Computed values

## TiTaVC2 (R3m)
r2SCAN meta-GGA results
E_form: -0.8 eV per atom

## orthorhombic perovskite yttrium scandate (001) with a rutile-type iridium oxide (100) overlayer, coincidence cell 2
r2SCAN+rVV10 results
shortest nearest-neighbour distance across the interface: 1.98 Å
dipole potential step across the interface: 2.37 eV

## CaY/a-HfO2 interface
r2SCAN meta-GGA results
remark: a learned potential made the glass
work function of the metal surface exposed by separating the interface: 2.96 eV

## tetragonal lanthanum oxyfluoride (101)/zircon-type yttrium orthovanadate (100) stack
r2SCAN+rVV10 with HSE06 band edges results
valence band offset ΔE_v (positive if lower in YVO4): 1.16 eV
conduction band offset ΔE_c (positive if lower in YVO4): 3.10 eV

## cubic potassium magnesium fluoride (110)/zircon-type tantalum borate (100) stack
r2SCAN+rVV10 with HSE06 band edges results
valence band offset ΔE_v (positive if lower in TaBO4): -2.17 eV
conduction band offset ΔE_c (positive if lower in TaBO4): 2.34 eV

## CaBi (C2/m)
r2SCAN meta-GGA results
magnetization M: 0.0 μB/atom

## Mn4Co5Al (P4/mmm)
r2SCAN meta-GGA results
E_form: -0.2 eV per atom

## rhombohedral nickel chloride (0001)/monoclinic nickel phosphorus trisulfide (001) stack
r2SCAN+rVV10 with HSE06 band edges results
valence band offset ΔE_v (positive if lower in NiPS3): -1.31 eV
conduction band offset ΔE_c (positive if lower in NiPS3): -0.0713 eV

## Fm-3m CdF2(111) on C2/c BiO2(111)
r2SCAN+rVV10 results
work of separation: 1.32 J m⁻²
shortest nearest-neighbour distance across the interface: 2.21 Å
dipole potential step across the interface: -0.414 eV

## YHSe (P63/mmc)
r2SCAN meta-GGA results
ε_misfit on Si(111) (best match with symmetry retained): 0.1 %
minimum coincidence cell area A_min on Si(111) (misfit ≤ 2%): 13 Å²
lattice mismatch strain with Si(111) for the best simple match that retains symmetry: 0.1 %
epitaxial strain on Si(111) (best simple match): 0.1 %

## Fm-3m Au(111) on Fm-3m Cs2TeCl6(111), fit 2
r2SCAN+rVV10 results
remark: this method failed a lab check: work of separation
work of separation: 0.384 J m⁻²

## cubic barium oxide (100) with a hexagonal yttrium disilicide (10-10) overlayer
r2SCAN+rVV10 results
shortest nearest-neighbour distance across the interface: 1.84 Å
dipole potential step across the interface: 3.64 eV

## orthorhombic platinum silicide (100) contact on B1 magnesium oxide (100), coincidence cell 2
r2SCAN+rVV10 with HSE06 band edges results
remark: this method failed a lab check: a barrier's change between two metals on one substrate
n-type Schottky barrier: 3.12 eV
p-type Schottky barrier: 3.58 eV

## Fm-3m NaCl(100) on F-43m AlAs(100)
r2SCAN+rVV10 results
work of separation: 0.474 J m⁻²
shortest nearest-neighbour distance across the interface: 2.82 Å
dipole potential step across the interface: -2.38 eV

## Ti3V5C3 (P4/mmm), partner: MgO(001)
r2SCAN+rVV10 results
interfacial adhesion work with MgO(001) computed using r2SCAN+rVV10: 2.34 J m⁻²

## cubic Laves phase YNi2(100) contact on cubic carbon(100), coincidence cell 2
r2SCAN+rVV10 with HSE06 band edges results
remark: this method failed a lab check: a barrier's change between two metals on one substrate
n-type Schottky barrier: 4.00 eV
p-type Schottky barrier: 1.30 eV

## F-43m ZnTe(110) on R-3m Tl2O(0001)
r2SCAN+rVV10 results
work of separation: 0.223 J m⁻²
shortest nearest-neighbour distance across the interface: 3.83 Å
dipole potential step across the interface: -0.0152 eV

## cubic hafnium oxide (110) with a perovskite potassium tantalate (110) overlayer
r2SCAN+rVV10 results
work of separation: 1.94 J m⁻²
shortest nearest-neighbour distance across the interface: 1.91 Å
dipole potential step across the interface: 0.408 eV

## erbium monosilicide/boron arsenide (110) contact
r2SCAN meta-GGA results
interfacial energy per unit area (γ_int): -0.127 J m⁻²

## tetragonal TaMoN(001) contact on hexagonal boron nitride (0001)
r2SCAN+rVV10 with HSE06 band edges results
remark: this method failed a lab check: a barrier's change between two metals on one substrate
n-type Schottky barrier: 1.07 eV
p-type Schottky barrier: 4.45 eV

## tetragonal copper indium diselenide (103) with a B1 potassium fluoride (100) overlayer
r2SCAN+rVV10 results
work of separation: 0.264 J m⁻²
shortest nearest-neighbour distance across the interface: 2.10 Å
dipole potential step across the interface: -1.36 eV

## cubic gallium arsenide (111)B/rhombohedral alumina(0001) stack
r2SCAN+rVV10 with HSE06 band edges results
valence band offset ΔE_v (positive if lower in Al2O3): 3.10 eV
conduction band offset ΔE_c (positive if lower in Al2O3): -3.79 eV
lab value: the interface of GaAs with Al2O3: valence band offset = 3.67 eV (GaAs's edge is the higher, film, HR-XPS core-level), conduction band offset = 2.09 eV (Al2O3's edge is the higher, (100) face, ALD film on S-passivated n-GaAs, XPS and energy loss)

## cubic aluminum antimonide (110) with a cubic tetrairon nitride (110) overlayer
r2SCAN+rVV10 results
remark: this method failed a lab check: work of separation
work of separation: 2.07 J m⁻²

## monolayer ZrNCl on ZrN(100)
r2SCAN+rVV10 with HSE06 band edges results
remark: this method failed a lab check: a barrier's change between two contacts, against spectra
n-type Schottky barrier: -0.169 eV
p-type Schottky barrier: 3.05 eV